First-principles data

* Al1 In1 Sc2 Se6 (No. 8): r²SCAN+D3(BJ) (remark: doubtful: the cell and its end members may not have kept one structure) mixing enthalpy with respect to Cmc21 ScInSe₃ and Cmc21 ScAlSe₃ 8.351 meV atom⁻¹